Simulation summary

crystal & symmetry & case & functional & remark & result \\
\hline
freestanding ZrO2 membrane with (010) faces and 6 cation layers, derived from the antipolar orthorhombic Pbca polymorph & - & clean surfaces, biaxial strain ε = +1.5%, indices of the 10.1 × 5.3 × 5.1 Å bulk cell & r2SCAN+rVV10 & not checked against measurements & effective coordination number in cation layer 1 (counted from the surface, mean of both faces) 5.1; effective coordination number in cation layer 2 (counted from the surface, mean of both faces) 6.7; effective coordination number in cation layer 3 (counted from the surface, mean of both faces) 6.8 \\
an isolated pair of neutral He and Ru atoms & - & lowest electronic state found, spin-unrestricted & scalar-relativistic r2SCAN & - & net number of unpaired spins (0.35 Å apart) 2; net number of unpaired spins (0.4 Å apart) 2; net number of unpaired spins (0.45 Å apart) 2; net number of unpaired spins (0.5 Å apart) 2; net number of unpaired spins (0.6 Å apart) 2; net number of unpaired spins (0.7 Å apart) 2 \\
the gas-phase ion-pair formation e⁻ + GeHMe3 → GeMe3⁺ + H⁻ + e⁻ & - & - & CCSD(T)//ωB97X-D3(BJ) & not checked against measurements & thermochemical threshold energy at 0 K 9.28 eV \\
gaseous TiCl4(NH3) & - & - & PBE0-D3(BJ) & - & dipole moment 5.01 D; HOMO energy -8.76 eV; calculated HOMO-LUMO gap 5.42 eV; zero-point energy 118.0 kJ/mol; standard entropy at 298 K 405 J/(mol K); harmonic wavenumber of the strongest infrared band 459 cm-1 \\
CHC adsorbed at the Ni-terminated (100) face of δ-Ni2Si, with axes b < a < c & - & - & optB88-vdW//rev-vdW-DF2 & the same calculation in rev-vdW-DF2 missed its lab check & formation energy (against CH4(g) and H2(g)) 3.25 eV \\
a-InGaZnO4 & - & O atom (bonded to 1 In, 1 Ga and 1 Zn; 2.80 Å from the defect) at an O vacancy (charge +2; the missing O was bonded to 1 In and 3 Zn; nearest metals Zn at 2.2 Å, In at 2.2 Å, Zn at 2.4 Å, Zn at 2.5 Å and Zn at 3.3 Å) & r2SCAN meta-GGA & such values missed their lab check; a learned potential made the glass & quadrupole coupling C_Q of ¹⁷O 5.95 MHz; field-gradient asymmetry η 0.64 \\
reaction MoH2Cp2* → MoH2(cyclo[CCHCHCHCH])(Cp)* + H* on Mo(110) precovered with 11.4 H per nm² & - & slab cell with a surface area of 1.75 nm² & RPBE//rev-vdW-DF2 & the barrier may be far too high, as the path may not begin at the reactant's lowest pose; the clean surface's value is doubtful & energy of the transition state less that on the clean surface, both relative to the gas 1.13 eV \\
methylated amorphous SiO2 with 2.8 Si-CH3/nm² and 1.4 OH/nm² (model of SiOCH) & - & reaction Ru(tmm)(CO)3 → Ru(tmm)(CO)2* + CO (Ru(tmm)(CO)3 = tricarbonyl(trimethylenemethane)ruthenium) at a full inhibitor layer of butyl(dimethylamino)dimethylsilane (bound by SiMe2(nBu)(NMe2) + H* → SiC6H15* + C2H7N; 0.7 per nm²), at a gas pressure of 10 Pa, in a 1.45 nm² simulation cell & transition-state theory on rev-vdW-DF2//r2SCAN+rVV10 & not checked against measurements; from a constrained structure, not a true saddle; one patch of a glass that a learned potential made; the slab may have a lower form; with estimated vibrations & Arrhenius activation energy of the reaction from the adsorbed state (250 °C) 1.94 eV; log10 of the rate constant of the reaction from the adsorbed state in s⁻¹ (250 °C) -5.6; log10 of the reverse rate constant in s⁻¹ (250 °C) 12.9; log10 of the reaction probability per collision (250 °C) -19.6 \\
amorphous 1:2:1 indium-gallium-zinc oxide & - & O atom (bonded to 1 In and 2 Ga; 2.78 Å from the defect) at interstitial H (charge -1; as H on metal; nearest metals Zn at 1.8 Å, In at 1.9 Å, Zn at 2.8 Å, Ga at 3.0 Å and Zn at 3.2 Å) & HSE06 on r2SCAN geometries & such values missed their lab check; a learned potential made the glass; usually not the lowest form at this charge; includes a lasting rearrangement of the glass & quadrupole coupling C_Q of ¹⁷O 3.98 MHz \\
AuLa2 & No. 62 & structure optimized with r2SCAN, axes chosen so that c > a > b & r2SCAN + Boltzmann transport with a constant mean free path & not checked against measurements & transverse orbital magnetoresistance Δρ/ρ (averaged over three axes, with field times mean free path at 100 T nm) 2.5 %; transverse orbital magnetoresistance Δρ/ρ (averaged over three axes, with field times mean free path at 1000 T nm) 56 %; longitudinal orbital magnetoresistance Δρ/ρ (averaged over three axes, with field times mean free path at 100 T nm) 1.3 %; longitudinal orbital magnetoresistance Δρ/ρ (averaged over three axes, with field times mean free path at 1000 T nm) 20 % \\
clean (0001) surface of ruthenium & - & reaction Ru(dmbd)(CO)3 → C9H9O3Ru* + H* (by C-H scission; Ru(dmbd)(CO)3 = tricarbonyl(2,3-dimethylbutadiene)ruthenium) at a full inhibitor layer of acetic acid (bound by AcOH → C2H3O2* + ½ H2; 7.6 per nm²), at a gas pressure of 10 Pa, in a 1.57 nm² simulation cell & transition-state theory on rev-vdW-DF2//r2SCAN+rVV10 & not checked against measurements; from a constrained structure, not a true saddle; the final products' energy is unknown; the inhibitors move aside, over an unknown barrier; with estimated vibrations & log10 of the net rate per site in s⁻¹, ignoring competing reactions (150 °C) -62.9; log10 of the net rate per site in s⁻¹, ignoring competing reactions (250 °C) -51.4; log10 of the net rate per site in s⁻¹, ignoring competing reactions (350 °C) -43.6 \\
Ge-alloyed anatase TiO2 with 5 Ge on the Ti sublattice per 8 formula units & - & P2, one SQS, σij = 0, ideal anatase frame with a ≤ b & PBEsol on r2SCAN+rVV10 geometries & this method missed its lab check & optical permittivity along a 4.91; optical permittivity along b 4.91; optical permittivity along c 4.99 \\
Si0.5Ge0.5(100)-(2×1) with its dimer atoms each bearing one H & - & etch step (*Ge)2(*SiH)GeH + HF(g) → (*Ge)2GeHF + *SiH2 (HF breaking the Ge-Si dimer bond), 1.22 nm² slab cell & r2SCAN+rVV10 & one random arrangement of the alloy & Ge-F distance at the transition state (a bond that the reaction forms) 2.25 Å; Si-H distance at the transition state (a bond that the reaction forms) 2.03 Å; F-H distance at the transition state (a bond that the reaction breaks) 1.01 Å; Ge-Si distance at the transition state (a bond that the reaction breaks) 3.30 Å; lower bound on the transition state's imaginary frequency 244 cm-1 \\
Cu & No. 225 & N interstitial (N_{i}) & PBEsol + defect scattering theory & - & residual resistivity in the dilute limit 9.26 μΩ cm per at.% \\
one Ti atom on free-standing graphene with a single C vacancy & - & - & r2SCAN+rVV10 & this method missed its lab check & binding energy (at its deepest site, against the free atom, positive if bound) 7.64 eV; energy relative to the free atom (at the transition state for passing through) -3.86 eV; energy relative to bulk Ti (at its deepest site) -2.76 eV; energy relative to bulk Ti (at the transition state for passing through) 1.01 eV; energy relative to an adatom on the pristine sheet (at its deepest site) -6.14 eV; energy relative to an adatom on the pristine sheet (at the transition state for passing through) -2.36 eV \\
Ge in place of one Ni atom 3.8 Å below the Si-terminated NiSi2(111) surface & - & - & r2SCAN+rVV10 on rescaled rev-vdW-DF2 geometries & the same calculation in rev-vdW-DF2 missed its lab check on pure metals & substitution energy (Ge taken from solid Ge, Ni returned to ferromagnetic solid Ni) 4.42 eV \\
SiMe4 adsorbed on bare anatase TiO2(101) & - & 0.86 intact molecules per nm² & r2SCAN+rVV10 & not checked against measurements & adsorption energy (negative if bound) -0.66 eV \\
SiO2 on Si(110) & - & Si atom (bonded to 4 O at 1.57 to 1.81 Å; 0.0 Å from the defect's centre; 4.0 Å into the amorphous SiO2 from the interface) at a Si dangling bond (backed by three O) (charge +1; 4.0 Å into the amorphous SiO2 from the interface) in a stack & HSE06 hybrid DFT & one small model of the interface; atoms move off their sites & intrinsic-atomic-orbital (IAO) charge of Si (ground state) 1.84 e \\
capture of a free electron by vapor-phase MoH(CO)2 with dissociation to MoH(CO)⁻ + CO & - & - & r2SCAN-D4//ωB97X-D3(BJ) & not checked against measurements; a ground state's spin is unsure & thermochemical threshold energy at 0 K 0.96 eV \\
gas-phase dissociative ionization e⁻ + Rh(hfac)(CO)2 → Rh(CO)2⁺ + hfac + 2 e⁻ & - & hfac: hexafluoroacetylacetonato & PBE0-D3(BJ)//ωB97X-D3(BJ) & not checked against measurements; a ground state's spin is unsure & thermochemical threshold energy at 0 K 12.19 eV \\
the gas-phase dissociation SiH2(NHtBu)⁺ → SiH2⁺ + NHtBu & - & - & ωB97M-V//ωB97X-D3(BJ) & not checked against measurements & dissociation energy at 0 K 6.06 eV \\
gaseous Sn(OH)(dmap) & - & name: (1-dimethylamino-2-propoxo)(hydroxo)tin & ωB97M-V without VV10//ωB97X-D3(BJ) & - & dipole moment 3.94 D \\
Al(CH3)3 adsorbed on Al-terminated θ-CuAl2(001) precovered with 2.2 acac per nm² & - & 1.83 nm² cell, acac: acetylacetonate & rev-vdW-DF2 & this method missed its lab check on clean surfaces; the layer has a lower arrangement that the search missed & adsorption energy (negative if bound) -0.46 eV \\
cubic Sc2O3 & No. 206 & substitutional Mo on the Sc site (MoSc), 8a site, CN = 6 (O), d_avg = 2.12 Å & r2SCAN with HSE06 band edges & such peaks were too low in GaN & emission peak if radiative (electron capture at charge +2) 2.13 eV \\